Simulation summary

At the PET-OMat-S (machine-learned potential) level, the (001) surface of BaCa (P4/nmm) (9.0 Å film) shows a surface energy of 0.22 J/m².
In the lab, Ta (bcc, Im-3m) shows a mean surface energy of 2.8 J/m². According to LDA, the (311) surface of bcc tantalum (3.5 Å film) (remark: doubtful: it includes the strain energy of another functional's geometry) has a surface energy of 3.05 J/m².
According to r²SCAN, the (010) surface of calcium magnesium sulfide (Ca2MgS3) (Immm) (13.8 Å film) has a surface energy of 0.46 J/m².
According to r²SCAN, the (10-10) surface of BaMnP2Se8 (P-3) (5.3 Å film) has a surface energy of 0.29 J/m².
According to HISS, the (10-10) surface of sodium lithium lanthanum phosphide (NaLi2LaP2) (P-3m1) (11.1 Å film) has a surface energy of 1.26 J/m².
At the LDA level, the (100) surface of TlSe-type In0.5Ga0.5Se (12.2 Å film) shows a surface energy of 0.26 J/m².
According to HISS, the (100) surface of rubidium iridium oxide (Rb4IrO4) (I4/m) (8.2 Å film) (remark: not the ground state; doubtful: it includes the strain energy of another functional's geometry) has a surface energy of 0.47 J/m².
At the HSE level, the (010) surface of Ir2NiCu2Al5 intermetallic (Amm2) (6.3 Å film) (remark: doubtful: it includes the strain energy of another functional's geometry) shows a surface energy of 1.50 J/m².